DFT results

We ran AM05 on MgCuP (magnesium copper phosphide) (P6_3mc) (remark: doubtful: it includes the strain energy of another functional's geometry) and found that its formation energy is -0.36 eV/atom. When HgZnGe2P3As (P1) is calculated with LDA, the formation energy is -0.08 eV/atom. When a freestanding sheet of Pt2Hf2S3Se5 (Cm) (1 layer) is calculated with rVV10 (remark: doubtful), the electron affinity is 5.10 eV. When the point defect As_In^{0} (next to 2 As and 2 P) in Ga3In5P3As5 (Pmm2) (32-atom cell, from the pure elements) is calculated with r2SCAN, the formation energy is 2.12 eV. We ran PET-OMAD-S (machine-learned potential) on the point defect Nb_Mo^{0} in Nb2WMo intermetallic (F-43m) (32-atom cell, from the pure elements) and found that its formation energy is 0.19 eV. When GaAlAg2STe3 (P1) is calculated with HSE06, the density is 5.349 g/cm³, the mean distance to the nearest neighbour is 2.493 Å, the lattice constant a is 6.168 Å, the lattice constant b is 6.290 Å, the lattice constant c is 7.224 Å and the mean distance from Ga to its 4 nearest neighbours is 2.554 Å. When CrFeSb4 (chromium iron antimonide) (P2/m) is calculated with PBEsol+DMFT, the largest lasting moment of a d shell in the paramagnet is 3.466 μB and the largest instantaneous moment of a d shell is 3.687 μB. When Sr4PdAu3Zn4 intermetallic (Pm) is calculated with HSE06, the volume is 23.9 Å³/atom. When a neutral W vacancy (site 3 of 3) in NbW3S6Se2 (P3m1) (48-atom cell) is calculated with r2SCAN, the density of states within about 0.4 eV of the Fermi level is 0.349 states/eV per atom. We ran GFN1-xTB (tight binding) on pseudobrookite-type magnesium dititanate and found that its calculated widest gap near the Fermi level is 1.812 eV and its calculated gap between filled and empty levels is 1.812 eV. Experiment gives it a band gap of 3.6 eV (298 K). When the point defect Au_Sn in ilmenite cadmium metastannate (R-3) (1 in 8) is calculated with DD-RSH-CAM, the calculated gap between filled and empty levels is 3.067 eV, the net spin moment of the cell is 1 μB and the largest spin moment on one atom is 0.376 μB. When Ga2In5P6As (R3m) is calculated with PBEsol, the lattice constant a is 4.089 Å and the lattice constant c is 70.33 Å. We ran rVV10 on SnW3Se8 (tin tungsten selenide) (P-3m1) (remark: doubtful: the cell and its end members may not have kept one structure) and found that its energy of mixing from SnSe2 and WSe2 in the P-3m1 structure is 93.82 meV/atom. When the point defect Va_As^{0} in SnNiRhLaAs (P4/nmm) (30-atom cell, from the pure elements) is calculated with PBEsol, the formation energy is 3.39 eV. We ran PET-MAD-S 1.6 (machine-learned potential) on In2ZnMgSi2N6 (P1) and found that its volume is 12.0 Å³/atom. When a (110) slab of magnesium orthogermanate (Mg2GeO4) (Pbam) (8.9 Å film) is calculated with HSE06, the calculated band gap is 3.12 eV. Measurements on Mg2GeO4 (spinel, Fd-3m) find an optical gap of 5.1 eV (film, spectroscopic ellipsometry).